DFT results

Crystal, Symmetry, Case, Theory, Remark, Result
Sc3SeS2, "P63/mmc, no. 194", -, DFT-r2SCAN, -, formation energy -2.03 eV per atom
Si2BP, I-42d, -, HSE06 with spin-orbit coupling, -, band gap by HSE06 with spin-orbit coupling 0.93 eV; inversion energy by HSE06 (negative if inverted) 0.96 eV
LaCa2N2, "R-3m, no. 166", -, DFT-PBEsol, -, volume 21.6 Å³ per atom
IrNiSr3O6, "R-3c, no. 167", (11-20) slab, DFT-r2SCAN, -, surface energy 1.04 J/m²
CsNaHfTe3, C2/c, -, DFT-r2SCAN, -, electronic permittivity by r2SCAN 5.55
ErPdIn, P-62m, -, DFT-r2SCAN, -, formation energy -0.91 eV per atom
TaI2Br2, "Immm, no. 71", -, strained cells' stresses (r2SCAN+rVV10), -, "longitudinal modulus, as AMSET was given it 33 GPa"
In4AsP3, "Amm2, no. 38", -, DFT-r2SCAN, -, lattice thermal conductivity in its best direction at 300 K by the Boltzmann equation in r2SCAN 37.80 W/(m K)
Bi2O2Se, "I4/mmm, no. 139", -, r2SCAN+rVV10, with a line 68% as strong at 168 cm⁻¹, strongest Raman line between 120 and 400 cm⁻¹ 370 cm⁻¹
MgRu2Sb, Fm-3m, -, DFT-r2SCAN, -, density 9.46 g/cm³; energy above competing phases 39 meV/atom; cohesive energy 4.44 eV/atom; states at Fermi level 0.35 per eV per atom
BiSnIn, "Pnma, no. 62", -, r2SCAN+rVV10, -, density 8.42 g/cm³; energy above competing phases 119 meV/atom; cohesive energy 2.79 eV/atom; states at Fermi level 0.49 per eV per atom
Fe2Be, I4/mcm, (112) surface, DFT-r2SCAN, -, work function 4.34 eV